copper (Cu) [Fm-3m, no. 225], (111) cleavage with Sn replacing Cu atoms at the fracture plane, 6.03 Sn per nm² or 1 per 3 primitive cells of the plane, neutral cell, cut between atomic planes 2.06 Å apart / PBEsol on rescaled r²SCAN geometries (remark: the same calculation in r2SCAN missed its lab check) / change in relaxed work of separation per Sn atom (bulk-to-surface segregation energy, negative if embrittling) -1.42 eV / relative change in relaxed work of separation with respect to the pure crystal -42.0 %